At the optB88-vdW on rev-vdW-DF2 geometries level, an ordered monolayer of the carboxylic acid C12H25NO2 (R-COOH → RCOO* + ½ H2, R = 11-aminoundecyl) on adsorbate-free Mo(110) surface (remark: not checked against measurements; a small difference, which magnifies errors; at one density or more, a carboxylate has bent over, and binds through its carbon too) shows an energy change per molecule added on taking the packing density from 3.58 to 4.09 per nm² (negative if energy is released) of -3.2 eV and an energy change per molecule added on taking the packing density from 4.09 to 4.77 per nm² (negative if energy is released) of -3.9 eV.
At the rev-vdW-DF2 level, an ordered monolayer of C6H6O (R-OH → RO* + H*, R = phenyl, H* on a surface anion) on bare tetragonal SrTiO3(001), TiO2-ended (remark: not checked against measurements; a small difference, which magnifies errors) shows an energy change per molecule added on taking the packing density from 2.20 to 3.30 per nm² (negative if energy is released) of -1.4 eV and an energy change per molecule added on taking the packing density from 3.30 to 4.95 per nm² (negative if energy is released) of -1.4 eV.
According to BEEF-vdW on rev-vdW-DF2 geometries, an ordered monolayer of the thiol C12H23F3S (R-SH → RS* + H*, R = 12,12,12-trifluorododecyl, H* on a surface anion) on bare GaN(10-10) surface (remark: not checked against measurements; a small difference, which magnifies errors) has an energy change per molecule added on taking the packing density from 2.43 to 3.04 per nm² (negative if energy is released) of -3.2 eV and an energy change per molecule added on taking the packing density from 3.04 to 4.06 per nm² (negative if energy is released) of -3.0 eV.
According to r2SCAN+rVV10 on rev-vdW-DF2 geometries, an ordered monolayer of the phosphonic acid C18H39O3P (R-PO(OH)2 → RPO3* + H2, R = octadecyl) on adsorbate-free Ir(111) surface (remark: not checked against measurements; a thicker slab probably binds a little more strongly; a small difference, which magnifies errors) has an energy change per molecule added on taking the packing density from 3.93 to 4.49 per nm² (negative if energy is released) of -3.4 eV and an energy change per molecule added on taking the packing density from 4.49 to 5.24 per nm² (negative if energy is released) of -1.4 eV.
At the optB88-vdW on rev-vdW-DF2 geometries level, an ordered monolayer of the carboxylic acid C12H24O2 (R-COOH → RCOO* + H*, R = undecyl, H* on a surface anion) on bare TiO2(110) in the rutile structure (remark: not checked against measurements; sensitive to the slab's thickness; a small difference, which magnifies errors) shows an energy change per molecule added on taking the packing density from 2.61 to 3.49 per nm² (negative if energy is released) of -2.7 eV.
At the rev-vdW-DF2 level, an ordered monolayer of the phosphonic acid C11H25O3P (R-PO(OH)2 → RPO3H* + H*, R = undecyl, H* on a surface anion) on adsorbate-free wurtzite-structure ZnO(10-10) (remark: not checked against measurements; a small difference, which magnifies errors; at one density or more, protons moved, so the layer isn't quite the equation's product) shows an energy change per molecule added on taking the packing density from 2.39 to 2.98 per nm² (negative if energy is released) of -3.9 eV.
According to optB88-vdW on rev-vdW-DF2 geometries, an ordered monolayer of the carboxylic acid C5H10O2 (R-COOH → RCOO* + ½ H2, R = butyl) on adsorbate-free Ni(111) surface (remark: not checked against measurements; a small difference, which magnifies errors) has an energy change per molecule added on taking the packing density from 3.85 to 4.81 per nm² (negative if energy is released) of -1.5 eV and an energy change per molecule added on taking the packing density from 4.81 to 5.50 per nm² (negative if energy is released) of -0.9 eV.
At the rev-vdW-DF2 level, an ordered monolayer of the aminosilane C10H17NSi (O-H* + R-SiMe2(NMe2) → O-SiMe2R* + HNMe2, R = phenyl) on Si(111), with one OH on each top Si atom (remark: not checked against measurements; a small difference, which magnifies errors) shows an energy change per molecule added on taking the packing density from 2.23 to 2.61 per nm² (negative if energy is released) of -0.5 eV.